Compound  Symmetry  Case  Theory  Remark  E<sub>surf</sub> [J/m²]
(102) tetragonal FeRh<sub>5</sub>Ga<sub>4</sub> surface  P4/mmm, no. 123  -  DFT-r2SCAN  -  1.96
(112) tetragonal DyPaO<sub>4</sub> surface  I4<sub>1</sub>/amd, no. 141  -  DFT-r2SCAN  -  0.97
(113) tetragonal Ni<sub>12</sub>CuGe<sub>3</sub> surface  P4/mmm, no. 123  -  DFT-r2SCAN  -  1.91
(001) orthorhombic MnSeO<sub>3</sub> surface  Pnma, no. 62  -  DFT-r2SCAN  -  0.27
(10-1) triclinic In<sub>8</sub>Tc(PF<sub>6</sub>)<sub>7</sub>F<sub>6</sub> surface  P1, no. 1  -  DFT-r2SCAN  may be polar  0.08
(111) orthorhombic Y<sub>2</sub>NiInGe<sub>5</sub> surface  Amm2, no. 38  no spin  DFT-r2SCAN  -  0.95
(010) orthorhombic Ta<sub>4</sub>Nb<sub>7</sub>AsO<sub>28</sub>F<sub>4</sub> surface  Cmm2, no. 35  -  DFT-r2SCAN  -  0.53
Ag2MgGeTe4  I-4  (121) surface  DFT-r2SCAN  -  0.36
(210) cubic CrGe surface  P2<sub>1</sub>3, no. 198  -  DFT-r2SCAN  -  1.14
(010) monoclinic ScCo<sub>3</sub>Zn<sub>9</sub> surface  C2/m, no. 12  -  DFT-r2SCAN  -  1.47
(114) tetragonal Cu<sub>7</sub>HgIn<sub>8</sub>Te<sub>16</sub> surface  I-4, no. 82  -  DFT-r2SCAN  -  0.30
(201) orthorhombic HfCoSi surface  Pnma, no. 62  -  DFT-r2SCAN  -  2.42
(10-1) triclinic Ba<sub>7</sub>MgW<sub>8</sub>N<sub>24</sub> surface  P1, no. 1  -  DFT-r2SCAN  perhaps lowered by a distortion  0.85
(211) orthorhombic ZnSiAsP surface  I2<sub>1</sub>2<sub>1</sub>2<sub>1</sub>, no. 24  -  DFT-r2SCAN  -  0.93
(010) monoclinic MgHg<sub>8</sub>Cd<sub>7</sub>O<sub>16</sub> surface  C2/m, no. 12  -  DFT-r2SCAN  -  0.54
(120) orthorhombic CaVO<sub>3</sub> surface  -  -  DFT-r2SCAN  -  0.94